First-principles data

The reaction Ru(tmm)(CO)3 → Ru(tmm)(CO)2* + CO* (Ru(tmm)(CO)3 = tricarbonyl(trimethylenemethane)ruthenium) at a full inhibitor layer of benzotriazole (bound by benzotriazole → C6H4N3* + ½ H2; 4.7 per nm²), less one molecule per cell, on clean (111) facet of Cu (1.48 nm² slab cell, gas phase at 10 Pa) was studied in transition-state theory on optB88-vdW//r2SCAN+rVV10 (remark: not checked against measurements; the inhibitors move aside, over an unknown barrier; with estimated vibrations), where its log10 k$_{fwd}$ (k$_{fwd}$ in s⁻¹, adsorbed reactant) at 250 °C equals -11.0.
Within r2SCAN+rVV10, the reaction C7H18NSi* + H2O → SiMe3(NEt2) + OH* at a full inhibitor layer of (diethylamino)trimethylsilane (bound by SiMe3(NEt2) → SiC7H18N* + ½ H2; 2.0 per nm²) on clean (110) facet of W (1.48 nm² of surface per supercell) (remark: this method missed its lab check on layers' densities and losses) is found to have an activation barrier relative to the adsorbed state of 0.99 eV, a TS energy relative to separated reactants of 0.67 eV, a reaction energy from the separated reactants to the adsorbed products of -0.81 eV, a ΔE$_{rxn}$ (separated reactants → separated products) of 0.07 eV, an overall reaction energy, separated reactants to separated products (annealed surface) of -0.06 eV and a desorption energy of the gaseous by-product of 0.88 eV.
Within transition-state theory on r2SCAN+rVV10, the reaction [C5HF6O2]* + Mo(CO)6 → [C5HF6O2]Mo(CO)5* + CO at a full inhibitor layer of hexafluoroacetylacetone (enol) (bound by Hhfac → C5HO2F6* + ½ H2; 2.8 per nm²) on TiN (100), bare (1.78 nm² slab cell, gas phase at 10 Pa) (remark: not checked against measurements; from a constrained structure, not a true saddle; its electronic state is in doubt; with estimated vibrations) is found to have an Arrhenius E$_{a}$ of the reaction from the adsorbed state at 250 °C of 4.51 eV, a log10 of the pre-exponential factor for the reaction from the adsorbed state in s⁻¹ at 250 °C of 10.6 and a log10 k$_{fwd}$ (k$_{fwd}$ in s⁻¹, adsorbed reactant) at 250 °C of -32.8.
Within transition-state theory on r2SCAN+rVV10, tricarbonyl(trimethylenemethane)ruthenium adsorbed on a full inhibitor layer of 1,3-diisopropylimidazol-2-ylidene (bound by IiPr → C9H15N2* + ½ H2; 1.9 per nm²), less one molecule per cell, on clean (0001) facet of Ru (1.57 nm² slab cell, gas phase at 10 Pa) (remark: not checked against measurements; with estimated vibrations) is found to have a lg θ$_{eq}$ for molecular adsorption at 250 °C, with no reactions considered of 0.0.
The reaction O-[C6H15Si]* + HfCl4 → O-HfCl3* + [C6H15Si]Cl at a full inhibitor layer of butyl(dimethylamino)dimethylsilane (bound by SiMe2(nBu)(NMe2) + H* → SiC6H15* + C2H7N; 2.5 per nm²) on amorphous HfO$_{2}$ with 6.7 OH per 100 Å² of surface (1.19 nm² slab cell, gas phase at 10 Pa) was studied in transition-state theory on HSE06-D3(BJ)//r2SCAN+rVV10 (remark: not checked against measurements; one patch of a glass that a learned potential made; with estimated vibrations), where its log10 k$_{fwd}$ (k$_{fwd}$ in s⁻¹, adsorbed reactant) at 250 °C equals -8.6.
The reaction Ru(acac)2* + H2 → RuH(acac)* + Hacac on amorphous Si3N4 with 4.3 NH2 and 4.3 NH per nm², carrying the product of N-H* + Ru(acac)3 → N-Ru(acac)2* + Hacac (2.33 nm² cell) was studied in HSE06-D3(BJ)//r2SCAN+rVV10 (remark: not checked against measurements; a higher saddle may lie on the way; an approximate top, which may be no true saddle; its edge-sharing tetrahedra may be unusually reactive; one patch of a glass that a learned potential made; the slab has a lower form), where its activation barrier relative to the adsorbed state equals 1.19 eV and its TS energy relative to separated reactants equals 1.08 eV.
The reaction MoOCl4 → MoOCl3* + Cl* (opening one of the surface's Si-Si bonds) on Si(110), with one H on each top Si atom (1.25 nm² cell, gas at 10 Pa) was studied in transition-state theory on HSE06-D3(BJ)//r2SCAN+rVV10 (remark: r2SCAN+rVV10 missed its lab check on sticking probabilities; a higher saddle may lie on the way; a spin crossing wasn't calculated; a structure isn't fully relaxed; an approximate top, which may be no true saddle; an electron probably moves on adsorption; its electronic state is in doubt; the path runs on past a lower product; the product can fall back, so it assumes a further step that takes 1 s), where its log10(net TOF / s⁻¹) at 150 °C, without competing reactions equals -14.0, its log10(net TOF / s⁻¹) at 250 °C, without competing reactions equals -13.8, its log10(net TOF / s⁻¹) at 350 °C, without competing reactions equals -13.6 and its log10(net TOF / s⁻¹) at 450 °C, without competing reactions equals -13.5.
Within HSE06-D3(BJ)//r2SCAN+rVV10, the reaction [C2H3O2]* + RuCpEt(CO)2 → [C2H3O2]Ru(C5H5)Et(CO)* + CO (RuCpEt(CO)2 = dicarbonyl(cyclopentadienyl)(ethyl)ruthenium) at a full inhibitor layer of acetic acid (bound by AcOH + OH* → C2H3O2* + H2O; 3.4 per nm²), less one molecule per cell, on amorphous SiO$_{2}$ with 4.1 OH per 100 Å² of surface (1.45 nm² of surface per supercell) (remark: not checked against measurements; one patch of a glass that a learned potential made; the slab has a lower form) is found to have a reaction energy from the separated reactants to the adsorbed products of 1.05 eV and a ΔE$_{rxn}$ (separated reactants → separated products) of 1.28 eV.